DFT results

bare Ge(100), with buckled dimers (p(2×2)), C atom (in C2H6N; bonded to 3 H and N; one of 2 alike) of the adsorbed product of the step ZrCp(NMe2)3 → Zr(C5H5)(NMe2)2* + NMe2*, coverage 0.78 per nm² by HSE06 ΔSCF on r²SCAN+rVV10 geometries (remark: not checked against measurements; the product may have lower forms) → ΔBE(C 1s) relative to C bound to 3 H and N in CpZr(NMe2)3 vapor -0.91 eV
(101) surface of α-cristobalite SiO2 with 4.9 Q³ silanols/nm², band of the antisymmetric deformation of CH3 bonded to Al (4 modes per cell) at the reacting site after the step O-SiMe3* + AlMe3 → O-AlMe2* + SiMe4 (earlier: SiMe3(NMe2) binds at O-H and loses NMe2 as HNMe2), in-plane cell area of 1.6 nm² by r²SCAN+rVV10 (remark: such values missed their lab check in r2SCAN+rVV10; the product may have lower forms) → intensity-weighted harmonic frequency ΣI_iω_i/ΣI_i 1462 1/cm, harmonic frequency ω of the deuterated analog (D for H) 1056 1/cm
ordered Hf0.5Zr0.5O2 in Pc, No. 7, tungsten–hydrogen defect pair (W(Hf)–H(i)), polar orthorhombic phase, Hf and Zr in alternate (001) planes, charge 0, spin 1/2, about C1 symmetry, nucleus: O with 1 Hf at 2.10 Å, 1 H at 2.11 Å, 2 Zr at 2.15 to 2.26 Å and 1 W at 2.22 Å, 2.22 Å from the atom with the most spin by DD-PBE0 on HSE06 geometries → ¹⁷O isotropic hyperfine coupling constant 4.55 MHz, electron–nuclear dipolar coupling constant T for ¹⁷O (A∥ = A_iso + 2T) -2.35 MHz, ¹⁷O quadrupole coupling constant -3.51 MHz, spin density integrated over the atom's Voronoi cell 0.015 electrons
surface reaction Rh(cyclo[CCHCHCHCH])_ads → Rh_ads + cyclo[CCHCHCHCH]_ads on Rh(111) by harmonic transition-state theory on r²SCAN+rVV10//rev-vdW-DF2 (remark: the same calculation in rev-vdW-DF2 missed its lab check on barriers; an adsorbate's ring lies on the surface, and has nearly left its metal; the slab's lower magnetic state isn't used) → log10 of the forward rate coefficient in s⁻¹ at 200 °C 2.2, log10 of the forward rate coefficient in s⁻¹ at 300 °C 4.0, log10 of the forward rate coefficient in s⁻¹ at 400 °C 5.3
a-In–Ga–Zn–O with cation ratio In:Ga:Zn = 1:4:1, O atom (bonded to 3 Ga; 2.57 Å from the defect) at interstitial H (charge -1; as H on metal; nearest metals Ga at 1.6 Å, Ga at 1.8 Å, Zn at 2.8 Å, Ga at 3.1 Å and In at 3.2 Å) by HSE06 on r²SCAN geometries (remark: such values missed their lab check; a learned potential made the glass; usually not the lowest form at this charge) → ¹⁷O C_Q 6.32 MHz
amorphous ternary oxide containing indium and zinc in a mole ratio of 5 to 1, O atom (bonded to 4 In at 2.12 to 2.24 Å), melt-quench model no. 5, without defects by HSE06 on r²SCAN geometries (remark: such values missed their lab check; a learned potential made the glass) → ¹⁷O C_Q 2.52 MHz
a 3-atom Mg cluster on bare rutile TiO2(110), unreacted with the surface by rev-vdW-DF2 (remark: the same calculation in r2SCAN+rVV10 missed its lab check; the program warned about an electronic state; depends on the slab's thickness) → E_upright/heaped − E_flat 0.78 eV
RhCl3 adsorbed on Al/Rh-terminated RhAl(110) precovered with 4.9 C2H5 per nm², 1.01 nm² cell by rev-vdW-DF2 (remark: this method missed its lab check on clean surfaces) → adsorbate binding energy (negative = attractive) -3.36 eV
Si(001) with an overlayer of HfO2, O atom (bonded to 2 Hf at 1.96 to 1.99 Å with an angle of 128°; 4.0 Å from the defect's centre; 2.4 Å into the amorphous HfO2 from the interface) at an O vacancy (charge 0; 3.2 Å into the amorphous HfO2 from the interface) in a stack by PBEsol ΔSCF on HSE06 geometries (remark: atoms' shifts narrowly missed their lab check; one small model of the interface) → O 1s core-level shift with respect to the mean binding energy in the interior of a-HfO2 without the defect -0.37 eV, O 1s binding energy shift due to initial-state effects, relative to the line averaged over the interior of the amorphous HfO2 before the defect is introduced -0.04 eV, final-state term in ΔE_B(O 1s), taking the interior mean of the defect-free amorphous HfO2 as zero -0.33 eV
a-In–Ga–Zn–O with cation ratio In:Ga:Zn = 2:1:2, O atom (bonded to 2 In, 1 Ga and 1 Zn; 3.35 Å from the defect) at interstitial H (charge -1; as a hydroxyl; nearest metals Ga at 2.3 Å, Ga at 2.5 Å, Ga at 2.6 Å, Zn at 2.6 Å and In at 2.6 Å) by HSE06 on r²SCAN geometries (remark: such values missed their lab check; a learned potential made the glass; metals trap two of the electrons, and in HSE06 such forms are almost never as stable as charge +1; includes a lasting rearrangement of the glass) → ¹⁷O C_Q -2.09 MHz
aluminum nitride (AlN), magnesium–zirconium defect pair (Mg(Al)–Zr(Al)), charge 0, atom: Zr with 5 N at 1.99 to 2.90 Å, part of the defect by PBEsol ΔSCF on r²SCAN geometries (remark: such values missed their lab check, which had only other elements) → Zr 3d binding energy minus that of zirconium substituting for aluminum in charge state +1 -0.62 eV
[In(C3H2O4)3]³⁻(aq), octahedral, singlet, ligand bound by 6 carboxyl O; ligand, in any protonation state: malonate by ωB97M-V/SMD//B3LYP-D4 with 12 explicit outer waters → total IAO charge on the outer water molecules -0.75 e
4H-silicon carbide in P6_3mc, No. 186, nitrogen–scandium defect pair (N(C)–Sc(Si)), 4H polytype, charge 0, on the C site with 4 Si at 1.88 to 1.90 Å and the Si site with 4 C at 1.88 to 1.89 Å, atom: N with 3 Si at 1.83 Å and 1 Sc at 2.11 Å, part of the defect by r²SCAN → ground-state Bader charge of N -2.26 e
loss of CH3 from adsorbed AlH(CH3)2, giving AlH(CH3)* and CH3*, on Al-terminated RuAl(100) already carrying 1.9 PF3 per nm², in-plane cell area 1.07 nm² by harmonic transition-state theory on r²SCAN+rVV10//rev-vdW-DF2 (remark: the same calculation in rev-vdW-DF2 missed its lab check on clean surfaces' barriers) → log10 k_b (s⁻¹ per site, unit coverages) at 300 °C 9.7, log10(s_r) at 300 °C, with s_r the reactive sticking coefficient without blocking by the layer 0.0
an O vacancy with added Cl near the interface of orthorhombic HfO2(100) on amorphous SiO2, 0.3 Å into the orthorhombic HfO2 from interface 1 by TASK (remark: one site in one model; shallow levels aren't counted; the passivant doesn't stay bonded at the defect; includes a wider rearrangement of the stack; its depth differs with its charge) → most stable charge state for E_F at the valence band maximum of orthorhombic HfO2 3 e, stable charge state with the Fermi level at the CBM of orthorhombic HfO2 -1 e
Mn occupying Al sites at a symmetric tilt boundary in CsCl-type NiAl (Σ = 5, boundary plane (210), tilt axis [001]), 5.45 solute atoms/nm² by LDA + Landauer transport (remark: the same calculation in r2SCAN missed its lab check on pure metals' clean boundaries; what a magnetic solute adds depends strongly on the functional; may not be converged) → RA_↑ 2.01 fΩ m², spin-down resistance-area product 2.10 fΩ m²
amorphous Ga-Zn oxide (Ga:Zn = 1:1), O atom (bonded to 1 Ga and 3 Zn; 3.73 Å from the defect) at interstitial H (charge -1; as a hydroxyl; nearest metals Ga at 2.5 Å, Ga at 2.6 Å, Zn at 2.6 Å, Zn at 2.9 Å and Zn at 3.4 Å) by LAK on r²SCAN geometries (remark: such values missed their lab check; a learned potential made the glass; metals trap two of the electrons; includes a lasting rearrangement of the glass) → ¹⁷O C_Q -2.19 MHz
a Si dangling bond (backed by three N) with Sb in place of the Si near the interface of Si3N4 on the polar faces of Al0.25Ga0.75N, 5.1 Å into the amorphous Si3N4 from interface 2, the N face, (000-1), of Al0.25Ga0.75N against Si3N4 by r²SCAN (remark: one site in one model; one charge is only metastable; the glass itself may hold the carrier; its depth differs with its charge; the same calculation in HSE06 missed its lab check) → E(+1/0) − E_V, with E_V of Al0.25Ga0.75N 0.63 eV
V_O point defect at the 180° DW on (010) in o-HfO2 (Pca2_1), with the tetragonal pattern kept and the polar layers in register, at -2% biaxial strain across the polar axis, charge +2, defect at (0.25, 0.75, 0.25) of the non-polar parent's cell, 3-fold O site, one defect per 52 Å² of wall, wall moving with oxygen staying in its cation tetrahedron by LDA on r²SCAN+rVV10 geometries (remark: not checked against measurements; may be far too low, as this method favours a form midway through the step) → intrinsic domain-wall motion barrier (no defect) for the same wall area 0.064 eV
hydroxylated α-Al2O3(1-102), with 4.1 terminal OH and 4.1 bridging OH per nm², O atom (bonded to H and C, and to Al of the surface; accepting an H bond from O, donating an H bond to O) of intact adsorbed EtOH, coverage 0.82 per nm² by PBEsol ΔSCF on r²SCAN+rVV10 geometries (remark: not checked against measurements) → O 1s core-level binding-energy shift from O bonded to H and C in ethanol vapor -0.57 eV
loss of one H atom from adsorbed CH3CH2I to the Mo(110) surface, leaving CH3CHI* and H*, at an oxygen precoverage of 10.7 atoms per nm², in-plane cell area 1.12 nm² by RPBE//rev-vdW-DF2 (remark: the layer has a lower arrangement that the search missed; the layer rearranges into a higher form than its reference, and a lower one may exist; the clean surface's value is doubtful; further bonds break past the saddle) → TS energy shift, covered minus clean surface, gas-referenced 1.17 eV
indium phosphide (InP), carbon–phosphorus defect pair (C(P)–P(In)), charge -1, C3v symmetry, local vibrational mode: the 3rd highest of 6, 2-fold degenerate, in a phonon gap by RPBE at r²SCAN's lattice (remark: its lab check passed, but had no case like this) → harmonic mode frequency ω (64-site supercell, Brillouin zone sampled at one point) 251 1/cm
reaction of Ta(N(CH3)2)5 with Si2H6 in the gas phase to give TaH(N(CH3)2)4 and CH3N(CH3)SiH2SiH3 by ωB97M-V//ωB97X-D3(BJ) (remark: not checked against measurements) → ΔH‡(298 K) relative to separated reactants on the singlet surface 34.4 kJ mol⁻¹
Ti2AlC in P6_3/mmc, No. 194, MAX phase, (0001)[2-1-10] shear, other stresses relaxed by r²SCAN → ε_⊥ (normal to the slip plane) at shear strain γ = 15.8% 1.8 %, ε_⊥ (normal to the slip plane) at shear strain γ = 17.5% 2.1 %